First-principles data

compound, space group, case, method, result
Mn₄GaC₂P, #187, -, r2SCAN meta-GGA, largest spin moment within a sphere 2.28 μB; best other order less best altermagnet -4.7 meV per magnetic atom
AgCu(BF4)2, P-3m1, -, r2SCAN meta-GGA, mean electron effective mass 0.69 electron masses
Ni₃SnTe₅, #10, -, r2SCAN meta-GGA, mean Bader charge (Ni) 0.02 e; mean Bader charge (Sn) 0.51 e; mean Bader charge (Te) -0.11 e
BaAgRhF6, P312, -, r2SCAN meta-GGA, formation energy -2.5 eV per atom
YRuIrGa₂, #119, -, r2SCAN meta-GGA, elastic constant (C11) 215 GPa; elastic constant (C12) 91.1 GPa; elastic constant (C13) 109 GPa; elastic constant (C33) 188 GPa; elastic constant (C44) 21.4 GPa; elastic constant (C66) 70.6 GPa
Sc₃Pd₂Ga₇, #65, -, r2SCAN meta-GGA, permittivity at 633 nm (ε1) -2.5; permittivity at 633 nm (ε2) 21
Cs₂CeF₆, #164, -, r2SCAN meta-GGA, "electrons per atom (filled shells, F 2p) 5.5; band centre from the valence band top (filled shells, F 2p) -0.83 eV"
BaSrLaBiO₆, #2, -, r2SCAN meta-GGA, elastic constant (C45) -3.4 GPa; elastic constant (C46) -5.0 GPa; elastic constant (C56) 1.3 GPa
Ti₂TeS₃, #6, -, r²SCAN+rVV10, interband ε2 (0.5 eV) 19; interband ε2 (0.75 eV) 13; interband ε2 (1 eV) 8.7; interband ε2 (1.25 eV) 14; interband ε2 (1.5 eV) 18; interband ε2 (2 eV) 9.9
ScPtSn, #189, -, r2SCAN meta-GGA, shear modulus 51.6 GPa; Young's modulus 137 GPa; Poisson ratio 0.32; density 10.2 g/cm³; hydrostatic bulk modulus 126 GPa; universal anisotropy index 1.3
Rb₂LiLa(BO₃)₂, #14, -, r2SCAN meta-GGA, field gradient Vzz (Li) 0.128 ×10²¹ V/m²; field gradient's asymmetry (Li) 0.35; quadrupole coupling size (Li) 0.124 MHz; highest NQR line (Li) 0.063 MHz; field gradient Vzz (La) -14.4 ×10²¹ V/m²; field gradient's asymmetry (La) 0.39
C₂₆H₂₂MnN₁₂, #2, -, r²SCAN+rVV10, energy above hull 232 meV/atom; cohesive energy 5.10 eV/atom; density 1.50 g/cm³
LaCu₂SiP, #107, -, r2SCAN meta-GGA, interband ε2 (0.5 eV) 18; interband ε2 (0.75 eV) 16; interband ε2 (1 eV) 20; interband ε2 (1.25 eV) 20; interband ε2 (1.5 eV) 22; interband ε2 (2 eV) 17
Au2Zn8Sn, C2/m, -, r2SCAN meta-GGA, reflectance (450 nm) 86 %; reflectance (550 nm) 88 %; reflectance (633 nm) 88 %; reflectance (650 nm) 88 %
Sr₅Ga₂Sb, #140, 121Sb Mössbauer spectroscopy, r2SCAN meta-GGA, isomer shift against InSb (Sb) 1.22 mm/s; quadrupole coupling (Sb) -1.33 mm/s; field gradient Vzz (Sb) 3.03 ×10²¹ V/m²; field gradient's asymmetry (Sb) 0.00
In₂Ta₂NbSe₆, #155, -, r2SCAN meta-GGA, colour CIELAB (L*) 66; colour CIELAB (a*) -5; colour CIELAB (b*) -3; colour CIELAB (C*) 5
Hf4Bi3Te, Pmmn, -, r²SCAN+rVV10, states at the Fermi level 0.41 per eV per atom
Pd₃Te₄, #166, -, r²SCAN+rVV10, interband ε2 (3 eV) 6.5; interband ε2 (5 eV) 4.7
Hf₅ZrZn₄, #123, -, r2SCAN meta-GGA, "electrons per atom (filled shells, Hf 5d) 3.4; band centre from the Fermi level (filled shells, Hf 5d) -1.89 eV; electrons per atom (filled shells, Zr 4d) 3.2; band centre from the Fermi level (filled shells, Zr 4d) -1.48 eV; electrons per atom (filled shells, Zn 3d) 9.9; band centre from the Fermi level (filled shells, Zn 3d) -7.46 eV"
La4Ir2Ge, I-42d, -, r2SCAN meta-GGA, absorption of a small sphere in water (400 to 700 nm) 14 μm²/μm³; absorption of a small sphere in water (700 to 1350 nm) 4.4 μm²/μm³
Rb2La2NpS6, C2/m, -, r²SCAN+rVV10 shifted to the HSE06 gap, onset of direct absorption at 1 per μm 2.91 eV; computed onset above band gap 0.10 eV; onset of direct absorption at 10 per μm 3.85 eV; direct absorption at 589 nm 0.00 per μm; efficiency of an ideal solar cell 0.5 μm thick by direct absorption 4.0 %
LaMn₆Al₆, #44, -, r2SCAN meta-GGA, log moment slope with log volume 0.95; hydrostatic bulk modulus 78.5 GPa
Rb₆Br₅F, #12, -, r2SCAN meta-GGA, r2SCAN gap without the coupling 4.88 eV
Ti2Co2RhIrSi2, P-4m2, -, r2SCAN meta-GGA, permittivity at 633 nm (ε1) 20; permittivity at 633 nm (ε2) 15